DFT results

Calculations on Li replacing Zn in AlZnPSe (R3m) (under the most favorable growth conditions for the defect) with r²SCAN with HSE06 band edges (remark: further charges may be stable) yield an E_form (EF at midgap) of 0.49 eV.
Calculations on diffusion of interstitial Zr in zinc-blende BN (q = +2) with DFT (r2SCAN) (remark: this method missed its lab check) yield a ΔEm for three-dimensional migration of 3.68 eV.
Calculations on Mg on Y's site in Y2(CN2)3 (C2/m) with r²SCAN with HSE06 band edges (remark: further charges may be stable) yield a 300 K emission peak width (FWHM) for capture of a CBM electron by the 0 charge state of 0.50 eV.
Calculations on the (103) surface of NiPd2Zn3 (P4/mmm) (ending in NiPd2Zn3 over NiPd2Zn3) with DFT (r2SCAN) yield a direction-averaged surface stress (tensile positive) of 2.4 N/m.
Calculations on interstitial N in wurtzite-derived Mg₂SbN₃ (Cmc2₁) with r²SCAN with HSE06 band edges (remark: further charges may be stable) yield a zero-phonon line for electron capture in charge state +2 of 1.97 eV and a lattice reorganization energy λ (e⁻ capture, initial q = +2) of 1.92 eV.
Calculations on the (0001) ilmenite SnMgO₃ surface (Mg termination above 3 O) with DFT (r2SCAN) yield a direction-averaged surface stress (tensile positive) of -2.4 N/m.
With r²SCAN with HSE06 band edges, we obtain for a Hf-on-Li antisite defect in HfLi₂O₃ (C2/c) (Wyckoff 4e, x = 0, y = 0.24, z = 0.25) (remark: further charges may be stable) an emission bandwidth at 300 K for hole capture by a center of charge +1 of 0.61 eV.
Calculations on the (100) surface of Ba8AgBi5 (I-4) (ending in half a plane of AgBi over 2 Ba) with r²SCAN+rVV10 yield an offset of occupied surface levels above the VB edge of 0.58 eV and a direction-averaged surface stress (tensile positive) of 0.3 N/m.
With DFT (r2SCAN), we obtain for the (101) surface of Zn2GeAs4 (Pnma) (ending in Zn2As over As) an outward relaxation of surface As atoms relative to the slab center of 0.09 angstrom and an outward relaxation of surface Zn atoms relative to the slab center of -0.93 angstrom.
With r²SCAN+rVV10 with HSE06 band edges, we obtain for Sb on Se's site in InSe3 (P1) (site 1a at 0.98 0.73 0.35, in the growth that favours it most) (remark: further charges may be stable) an E_form (EF at midgap) of 0.78 eV.
Calculations on the (1 0 0) cubic double perovskite AlSr₂SbO₆ surface (AlSbO₄ termination above Sr₂O₂, from the bulk band edges) with hybrid DFT (HSE06) yield an electron affinity of 2.65 eV.
With r²SCAN+rVV10, we obtain for the (0 1 0) CsSeCN surface (Pnma) (CsSeCN termination above CsSeCN) a direction-averaged surface stress (tensile positive) of 0.1 N/m.